We ran r2SCAN+SOC on ScZrZn₂ (Fm3̄m) and found that its density of states within about 0.4 eV of the Fermi level is 0.766 states/eV per atom.
We ran r2SCAN+SOC on the Cd_Ca defect in CaFeCoC₂ (I4̄m2) (site fraction 1/5) and found that its density of states within about 0.4 eV of the Fermi level is 0.389 states/eV per atom.
We ran AM05 on the Oᵢ× defect in ordered W₀.₅Mo₁.₅C (P2) (24-atom simulation cell) and found that its density of states within about 0.4 eV of the Fermi level is 0.574 states/eV per atom.
We ran DFT-r2SCAN on the Va_Ti× defect in Ti₄RhBi₂ (C2/c) (28-atom simulation cell) (remark: doubtful: the average over energy may be far from the value at the Fermi level itself, and can even change the other way) and found that its density of states within about 0.4 eV of the Fermi level is 0.946 states/eV per atom.
When ordered Ta₀.₈₇₅Nb₀.₁₂₅N (P6̄m2) is calculated with DFT-HSE06, the density of states within about 0.4 eV of the Fermi level is 0.118 states/eV per atom and the energy of mixing from NbN and TaN in the P63/mmc structure is -2.579 meV/atom.
When a neutral Rh-on-Si antisite in MgRh2Si (P4/mmm) (32-atom cell) is calculated with DFT-r2SCAN, the density of states within about 0.4 eV of the Fermi level is 0.375 states/eV per atom.
We ran DFT-r2SCAN on Ca₂TiRh₄As₃ (P4̄m2) and found that its density of states within about 0.4 eV of the Fermi level is 0.570 states/eV per atom.
When Sc substituting for Zr in Hf2ZrNbN4 (R-3m) (1 in 4) is calculated with MS-PBEl (remark: doubtful), the density of states within about 0.4 eV of the Fermi level is 0.342 states/eV per atom.
We ran DFT-PBEsol on Sn6Ge3Si (Cm) and found that its density of states within about 0.4 eV of the Fermi level is 0.147 states/eV per atom.
We ran DFT-r2SCAN on LaCuAlSi2 (I-4m2) and found that its density of states within about 0.4 eV of the Fermi level is 0.389 states/eV per atom.
When a neutral P vacancy (next to 1 Nb, 4 P and 4 Ta) in TaNbSi2P2 (P4mm) (24-atom cell) is calculated with mTASK, the density of states within about 0.4 eV of the Fermi level is 0.210 states/eV per atom.
When Ga₄N₃P (R3m) is calculated with rev-vdW-DF2, the density of states within about 0.4 eV of the Fermi level is 0.058 states/eV per atom.
When a neutral Pd vacancy (site 1 of 5) in TiPd14Sn (P4/mmm) (32-atom cell) is calculated with DFT-r2SCAN, the density of states within about 0.4 eV of the Fermi level is 0.958 states/eV per atom.
When Na substituting for Sc in AlB2-type ScB2 (P6/mmm) (1 in 8) is calculated with BEEF-vdW, the density of states within about 0.4 eV of the Fermi level is 0.253 states/eV per atom.
When Mn₃FeAl₄ (P4/mmm) is calculated with vdW-DF2, the density of states within about 0.4 eV of the Fermi level is 0.816 states/eV per atom, the spin polarisation near the Fermi level is -41.80 % and the largest spin moment on one atom is 2.095 μB.
We ran r2SCAN+rVV10 on the Sn_Ru defect in Ru₄Cu₃O₁₂ (Im3̄) (25% Sn-doped) and found that its density of states within about 0.4 eV of the Fermi level is 0.561 states/eV per atom.
When the Sn_Sb defect in A15 Ti₃Sb (site fraction 1/8) is calculated with DFT-r2SCAN, the density of states within about 0.4 eV of the Fermi level is 1.401 states/eV per atom.
When a neutral Si vacancy (7-fold site) in Ti2Si3 (P63/mmc) (40-atom cell) is calculated with DFT-r2SCAN, the density of states within about 0.4 eV of the Fermi level is 0.533 states/eV per atom.
When the Va_Ag× defect in AgCu₂I₄ (I4̄) (35-atom simulation cell) is calculated with DFT-PBEsol, the density of states within about 0.4 eV of the Fermi level is 0.790 states/eV per atom.
We ran N12 on the Hf_Ni× defect in HfNiGe₂ (P4/nmm) (32-atom simulation cell) and found that its density of states within about 0.4 eV of the Fermi level is 0.516 states/eV per atom.
We ran TM on the Va_Ti× defect (site 3 of 3) in HfWTi₃C₅ (R3m) (40-atom simulation cell) and found that its density of states within about 0.4 eV of the Fermi level is 0.323 states/eV per atom.
When Ti₆WAl₅ (Cmmm) is calculated with vdW-DF2, the density of states within about 0.4 eV of the Fermi level is 0.840 states/eV per atom.
When the Va_La× defect (6-fold site) in La₈As₃P₃N (R3̄m) (30-atom simulation cell) is calculated with r2SCAN+SOC, the density of states within about 0.4 eV of the Fermi level is 0.354 states/eV per atom.
When the Ge_Pt× defect in Ca₂Pt₂Ge (Fdd2) (30-atom simulation cell) is calculated with r2SCAN+D3(BJ)-ATM, the density of states within about 0.4 eV of the Fermi level is 0.357 states/eV per atom.
We ran DFT (LDA) on ordered Ba₀.₅Sr₁.₅CuO₃ (C2) and found that its density of states within about 0.4 eV of the Fermi level is 0.138 states/eV per atom.
We ran WC on the Hᵢ× defect in In₈N₅P₃ (Pm) (32-atom simulation cell) and found that its density of states within about 0.4 eV of the Fermi level is 0.105 states/eV per atom.
When the As_Se defect (site 3 of 3) in Zr₂TiSe₃Te₃ (P3m1) (site fraction 1/12) is calculated with rVV10, the density of states within about 0.4 eV of the Fermi level is 0.335 states/eV per atom.
When the Cd_Zn defect in BaZn₃P₃ (Pm3̄n) (site fraction 1/12) is calculated with DFT-PBEsol, the density of states within about 0.4 eV of the Fermi level is 0.186 states/eV per atom.
We ran AM05 on Zr₂MoAu (P4/mmm) and found that its density of states within about 0.4 eV of the Fermi level is 0.804 states/eV per atom.
When a neutral Zr vacancy (15-fold site) in Zr10NiSnSb4 (C2) (32-atom cell) is calculated with HISS, the density of states within about 0.4 eV of the Fermi level is 0.610 states/eV per atom.
We ran r2SCAN+rVV10 on Ge₃Sb₂SeTe₅ (Cm) (remark: doubtful) and found that its density of states within about 0.4 eV of the Fermi level is 0.231 states/eV per atom.
When ordered Sc₂Se₀.₅Te₂.₅ (C2/m) is calculated with DFT (LDA), the density of states within about 0.4 eV of the Fermi level is 0.250 states/eV per atom.